Calculated properties

plasma-free ALD of Rh metal on Rh(211) with the Rh(I) precursor CpRh(CO)2 and O3, doses: 10 Pa for 2 s then 100 Pa for 10 s, with 5 s purges by a mean-field microkinetic model on r2SCAN+rVV10//rev-vdW-DF2 (worse than guessing on published processes) (remark: this model missed its lab check; every site acts as a step edge in the model; the precursor already loosens a ligand as it lands; the model has no sink for the precursor's carbon, so any that stays limits growth; no sign that the precursor is stable; crowding rests on a rough rule; saturation is unsure, as dense layers rebuild the surface; the slab's lower magnetic state isn't used) => maximum deposition temperature within the ALD window, scanned from 50 to 400 °C 400 °C
thermal ALD of NiSi on Ni/Si-terminated NiSi(010) (axes b < a < c) from Ni(tmeda)Cl2, then Si3H8, doses: 10 Pa for 2 s then 100 Pa for 10 s, with 5 s purges, tmeda: tetramethylethylenediamine by a mean-field microkinetic model on r2SCAN+rVV10//rev-vdW-DF2 (worse than guessing on published processes) (remark: this model missed its lab check; growth from the precursor alone may be false; the model has no sink for the precursor's carbon, so any that stays limits growth; no sign that the precursor is stable; some by-products' volatility is assumed; the precursor may be bound too weakly, as this method favours another spin; saturation is unsure, as dense layers rebuild the surface; the window has gaps; near this end, the deposit may be partly another silicide or the metal) => maximum deposition temperature within the ALD window, scanned from 50 to 400 °C 225 °C
thermal ALD of Cu on Cu(111) from Cu(hfac)(cod), then CH3CH2I, then H2, doses: 10 Pa for 2 s then 100 Pa for 10 s then 100 Pa for 10 s, with 5 s purges, cod: 1,5-cyclooctadiene, hfac: hexafluoroacetylacetonate by a mean-field microkinetic model on optB88-vdW//rev-vdW-DF2 (worse than guessing on published processes) (remark: this model missed its lab check; the precursor already loosens a ligand as it lands; the model has no sink for the precursor's carbon, so any that stays limits growth; no sign that the precursor is stable; the window has gaps; near this end, growth that counts as self-limited may still rise with the dose) => maximum deposition temperature within the ALD window, scanned from 50 to 400 °C 400 °C